Computed values

[r2SCAN on HSE06 geometries] β-gallium oxide, gold incorporated on the gallium sublattice, charge -1, spin 1/2, on the Ga site with 6 O at a mean 2.00 Å, about C1 symmetry, nucleus: Ga with 4 O at 1.80 to 1.86 Å, 3.37 Å from the atom with the most spin (remark: the isotropic part lacks core polarization; in a test radical the isotropic part was over 25% off the all-electron value): isotropic ⁶⁹Ga hyperfine coupling a = 18.7 MHz, axial ⁶⁹Ga hyperfine coupling b (A∥ = a + 2b) = 2.30 MHz
[r2SCAN on HSE06 geometries] wurtzite gallium nitride, defect pair of a gallium vacancy defect and manganese incorporated on the gallium sublattice, charge +1, spin 2, about C1 symmetry, nucleus: Ga with 4 N at 1.92 to 1.95 Å, 5.57 Å from the atom with the most spin (remark: a state with opposed spins is lower; the ground state is unsure; the isotropic part lacks core polarization; in a test radical the isotropic part was over 25% off the all-electron value): isotropic ⁶⁹Ga hyperfine coupling a = -25.0 MHz, axial ⁶⁹Ga hyperfine coupling b (A∥ = a + 2b) = -0.11 MHz
[DFT-HSE06] zinc blende gallium arsenide (F-43m), gold incorporated on the gallium sublattice, charge +1, spin 3/2, about C3v symmetry, nucleus: Ga with 4 As at 2.45 to 2.46 Å, 4.03 Å from the atom with the most spin, mean of 6 alike (remark: the ground state is unsure; the isotropic part lacks core polarization): isotropic ⁶⁹Ga hyperfine coupling a = -12.5 MHz, axial ⁶⁹Ga hyperfine coupling b (A∥ = a + 2b) = 1.94 MHz
[PBEsol on HSE06 geometries] argutite (germanium dioxide), defect pair of gallium incorporated on the germanium sublattice and aluminum incorporated on the germanium sublattice, charge 0, spin 1, about Cs symmetry, nucleus: Ga with 6 O at 1.87 to 2.06 Å, part of the defect, 2.06 Å from the atom with the most spin (remark: not a gapped ground state in this method; the isotropic part lacks core polarization): isotropic ⁶⁹Ga hyperfine coupling a = -31.3 MHz, axial ⁶⁹Ga hyperfine coupling b (A∥ = a + 2b) = -0.46 MHz
[r2SCAN on HSE06 geometries] zinc blende gallium phosphide (F-43m), defect pair of a hydrogen interstitial defect and oxygen incorporated on the phosphorus sublattice, charge +1, spin 1/2, about Cs symmetry, nucleus: Ga with 4 P at 2.35 to 2.36 Å, 3.73 Å from the atom with the most spin, mean of 2 alike (remark: this charge is never the stable one; the isotropic part lacks core polarization; in a test radical the isotropic part was over 25% off the all-electron value): isotropic ⁶⁹Ga hyperfine coupling a = 72.1 MHz, axial ⁶⁹Ga hyperfine coupling b (A∥ = a + 2b) = 5.32 MHz